At the BLYP level, the (100) facet of AlCo₈ (space group No. 139) (11.1-Å-thick slab) shows a density of states N(E) averaged over approximately EF ± 0.2 eV of 1.163 states/eV per atom, a spin polarization near the Fermi level of -67.45 % and a highest spin magnetic moment among all atomic sites of 1.842 Bohr magnetons.
According to HSE06 hybrid DFT, the (112̄0) facet of Al₅NiCo₂Ru₂ (space group No. 166) (6.1-Å-thick slab) has a density of states N(E) averaged over approximately EF ± 0.2 eV of 0.317 states/eV per atom.
According to HISS, the (100) facet of TiSc₄N₄ (space group No. 87) (7.0-Å-thick slab) has a density of states N(E) averaged over approximately EF ± 0.2 eV of 0.338 states/eV per atom.
According to HSE06 hybrid DFT, a (100)-cut slab of Zn₃Au₂Sc₂ (thickness ≈ 9 Å, indices referred to the ordered cell, Cu substituted for the outermost Au) has a density of states N(E) averaged over approximately EF ± 0.2 eV of 0.496 states/eV per atom.
According to DFT (PBEsol), a (10-10) film of Sc3Pt2Ga3 (about 12 Å thick (on the ordered crystal's own axes), with Ir for the outermost Pt) has a density of states N(E) averaged over approximately EF ± 0.2 eV of 0.571 states/eV per atom.
At the DFT (PBEsol) level, the (100) facet of Y₃PSb₂ (space group No. 139) (8.4-Å-thick slab) shows a density of states N(E) averaged over approximately EF ± 0.2 eV of 0.322 states/eV per atom.
According to r2SCAN meta-GGA, SnGa₂In (space group No. 129) (remark: doubtful) has a density of states N(E) averaged over approximately EF ± 0.2 eV of 0.514 states/eV per atom.
At the DFT (PBEsol) level, the (001) facet of IrZr (space group No. 63) (4.3-Å-thick slab) shows a density of states N(E) averaged over approximately EF ± 0.2 eV of 0.692 states/eV per atom.
According to DFT (PBEsol), the (100) facet of NiMoSrP₂ (space group No. 119) (5.8-Å-thick slab) has a density of states N(E) averaged over approximately EF ± 0.2 eV of 0.769 states/eV per atom.
At the DFT (PBEsol) level, a (111)-cut slab of GaMg₃ (around 12 angstroms thick, outermost gallium swapped out for aluminum) (remark: doubtful) shows a density of states N(E) averaged over approximately EF ± 0.2 eV of 0.389 states/eV per atom.
At the DFT (PBEsol) level, Al₅Pd₄Co (space group No. 123) shows a density of states N(E) averaged over approximately EF ± 0.2 eV of 0.362 states/eV per atom, a spin polarization near the Fermi level of 0.44 % and a highest spin magnetic moment among all atomic sites of 0.514 Bohr magnetons.
According to r²SCAN+rVV10, the (010) facet of Zn₂Ca₃Si₄ (space group No. 12) (8.2-Å-thick slab) has a density of states N(E) averaged over approximately EF ± 0.2 eV of 0.363 states/eV per atom.
According to DFT (PBEsol), Cu₅Pd₄ (space group No. 139) has a density of states N(E) averaged over approximately EF ± 0.2 eV of 0.558 states/eV per atom, an arithmetic mean of the Voigt and Reuss shear moduli of 52.80 GPa, an E_VRH of 144.5 GPa, an elastic constant C11 of 268.6 GPa, an elastic constant C12 of 116.4 GPa and an elastic constant C13 of 167.0 GPa.
At the DFT-LDA level, Au₂InSb (space group No. 187) shows a density of states N(E) averaged over approximately EF ± 0.2 eV of 0.350 states/eV per atom and a mean carrier speed at the Fermi energy of 9.506 10⁵ m/s.
According to r2SCAN meta-GGA, the (001) facet of Nb₆Ta₂Ti (space group No. 12) (10.0-Å-thick slab) has a density of states N(E) averaged over approximately EF ± 0.2 eV of 1.390 states/eV per atom.
According to PBEsol+D3(BJ), the (001) facet of Ga₅Au₂ (space group No. 15) (9.8-Å-thick slab) has a density of states N(E) averaged over approximately EF ± 0.2 eV of 0.320 states/eV per atom.
At the HLE17 level, Sc₂La₂Sb₂P (space group No. 139) shows a density of states N(E) averaged over approximately EF ± 0.2 eV of 2.359 states/eV per atom.
At the DFT (PBEsol) level, the (010) facet of Ga₂La₃Ge₄ (space group No. 12) (8.5-Å-thick slab) shows a density of states N(E) averaged over approximately EF ± 0.2 eV of 0.442 states/eV per atom.
According to AM05, the (110) facet of InCu₂Mn (space group No. 225) (6.5-Å-thick slab) (remark: doubtful) has a density of states N(E) averaged over approximately EF ± 0.2 eV of 0.500 states/eV per atom.
According to rMS-RPBEl, AgAuYCa (space group No. 216) has a density of states N(E) averaged over approximately EF ± 0.2 eV of 0.667 states/eV per atom and a mean carrier speed at the Fermi energy of 6.008 10⁵ m/s.
According to HSE06 hybrid DFT, the (112̄0) facet of ScCaB₄ (space group No. 191) (4.8-Å-thick slab) has a density of states N(E) averaged over approximately EF ± 0.2 eV of 0.458 states/eV per atom.
According to r2SCAN meta-GGA, the (001) facet of Al₁₂Cr (space group No. 204) (7.5-Å-thick slab) has a density of states N(E) averaged over approximately EF ± 0.2 eV of 0.360 states/eV per atom and a highest spin magnetic moment among all atomic sites of 2.551 Bohr magnetons.
According to r2SCAN meta-GGA, a (110) film of Pd8Cu (about 12 Å thick ({100} on the underlying cubic axes)) has a density of states N(E) averaged over approximately EF ± 0.2 eV of 1.495 states/eV per atom.
According to r2SCAN meta-GGA, the (0001) surface of FeCo4 (space group R-3m) (8.0 Å film) has a density of states N(E) averaged over approximately EF ± 0.2 eV of 0.727 states/eV per atom, a spin polarization near the Fermi level of -60.13 % and a highest spin magnetic moment among all atomic sites of 2.882 Bohr magnetons.